[WC] InGaPAs (space group P3m1, no. 156), applied [1-100]–[11-20] shear of +3.6%: energy relative to the unstrained cell = 3.141 meV/atom, shear stress = 1.184 GPa
[MACE-MPA-0 (machine-learned potential)] ordered InP0.75As0.25 (space group Cm, no. 8), +1.5% (001) biaxial strain, out-of-plane dimension fixed: energy relative to the unstrained cell = 5.213 meV/atom, mean in-plane stress, positive in tension = 1.977 GPa
[LDA] ordered W0.75Mo0.25S2 (space group P-6m2, no. 187), (0001) in-plane biaxial strain of -1.5%: energy relative to the unstrained cell = 7.859 meV/atom, mean in-plane stress, positive in tension = -5.090 GPa
[PET-MAD-S 1.6 (machine-learned potential)] Pb4SnS3Te2 (space group I4mm, no. 107), uniaxial strain ε = -1% along [110]: energy relative to the unstrained cell = 1.105 meV/atom, uniaxial stress, positive in tension = -1.162 GPa
[PBEsol] 14H-carborundum (space group P3m1, no. 156), (0001) in-plane biaxial strain of +0.8%: energy relative to the unstrained cell = 1.980 meV/atom, mean in-plane stress, positive in tension = 4.605 GPa
[PET-MAD-S 1.6 (machine-learned potential)] SnGeSi4 (space group Imm2, no. 44), (001) in-plane biaxial strain of +1%: energy relative to the unstrained cell = 1.712 meV/atom, mean in-plane stress, positive in tension = 1.186 GPa
[Tersoff (force field)] Si3C (space group R3m, no. 160), uniaxially strained by -3% along [0001], zero transverse strain: energy relative to the unstrained cell = 13.74 meV/atom, uniaxial stress, positive in tension = -10.36 GPa
[PET-OMAD-S+D3(BJ) (machine-learned potential)] monoclinic indium(II) selenide, uniaxial strain ε = +1.5% along [010]: energy relative to the unstrained cell = 1.005 meV/atom, uniaxial stress, positive in tension = 0.853 GPa
[WC] WS2 (tungsten(IV) sulfide), two-dimensional (2D) nanosheet, biaxially strained in plane by -2%: energy relative to the unstrained cell = 13.88 meV/atom, mean in-plane stress, positive in tension = -3.990 N/m
[PBE] ordered Na0.8Li0.2F (space group I4/mmm, no. 139), (001) in-plane biaxial strain of -1%: energy relative to the unstrained cell = 0.807 meV/atom, mean in-plane stress, positive in tension = -1.084 GPa
[PET-MAD-S 1.6 (machine-learned potential)] scandium orthoaluminate perovskite, +2.4% (001) biaxial strain, out-of-plane dimension fixed: energy relative to the unstrained cell = 16.34 meV/atom, mean in-plane stress, positive in tension = 11.12 GPa
[PBE] ordered Mg0.4Zn0.6O (space group C2/m, no. 12), applied [010]–[100] shear of +4.5%: energy relative to the unstrained cell = 6.482 meV/atom, shear stress = 4.641 GPa
[PBE] Cs2Au2I3Cl3 (space group Fmm2, no. 42), uniaxially strained by -3.6% along [001], zero transverse strain (remark: doubtful): energy relative to the unstrained cell = 3.268 meV/atom
[r2SCAN] Li2SnF6 (lithium hexafluorostannate) (space group P-31m, no. 162), uniaxial strain ε = +1% along [11-20]: energy relative to the unstrained cell = 0.288 meV/atom, uniaxial stress, positive in tension = 0.881 GPa
[revPBE] ordered AlP0.5Sb0.5 (space group R3m, no. 160), uniaxial strain ε = -3% along [0001]: energy relative to the unstrained cell = 8.266 meV/atom, uniaxial stress, positive in tension = -3.399 GPa
[PBEsol] NbAs (niobium monoarsenide) (space group I41md, no. 109), (110) in-plane biaxial strain of -1%: energy relative to the unstrained cell = 4.900 meV/atom, mean in-plane stress, positive in tension = -4.380 GPa
[SevenNet-l3i5 (machine-learned potential)] FeI2 (iron diiodide), two-dimensional (2D) nanosheet, biaxially strained in plane by +2.4%: energy relative to the unstrained cell = 6.512 meV/atom, mean in-plane stress, positive in tension = 0.883 N/m
[PBE] Pb2SnTiO6 (space group I4/m, no. 87), (100) in-plane biaxial strain of +1%: energy relative to the unstrained cell = 1.995 meV/atom, mean in-plane stress, positive in tension = 2.619 GPa
[PET-OMAD-S (machine-learned potential)] Li3V3S5Se (space group Cm, no. 8), (001) in-plane biaxial strain of -1.5%: energy relative to the unstrained cell = 3.247 meV/atom, mean in-plane stress, positive in tension = -2.446 GPa
[MACE-MPA-0 (machine-learned potential)] BaPb (space group Cmcm, no. 63), (001) in-plane biaxial strain of -1.6%: energy relative to the unstrained cell = 3.454 meV/atom, mean in-plane stress, positive in tension = -0.828 GPa
[PBE] MgAgP (space group Pnma), +3% biaxial strain in the (001) plane, other dimensions held: energy relative to the unstrained cell = 14.19 meV/atom, mean in-plane stress, positive in tension = 3.970 GPa
[MEAM (force field)] MnFeNi2 (space group P4/mmm, no. 123), (001) in-plane biaxial strain of -2%: energy relative to the unstrained cell = 6.527 meV/atom, mean in-plane stress, positive in tension = -4.588 GPa
[PBE] SnGe2Si3N8 (space group Pm, no. 6), (010) in-plane biaxial strain of +1.2%: energy relative to the unstrained cell = 3.984 meV/atom, mean in-plane stress, positive in tension = 4.326 GPa
[PBE] Al4P2AsSb (space group Pmm2), +3% uniaxial strain along [001]: energy relative to the unstrained cell = 5.060 meV/atom, uniaxial stress, positive in tension = 2.352 GPa